According to PBEsol, Te substituting for Sb (next to 5 In and 1 Sb) in In3AsSb2 (Cm) (1 in 8) (remark: doubtful) has a substitution energy of -0.39 eV.

According to PBEsol, Mn replacing Al (Mn_Al) (site 1 of 2) in SrAl4O7 (#15) (substituted fraction x = 1/8) has a substitution energy of 4.20 eV.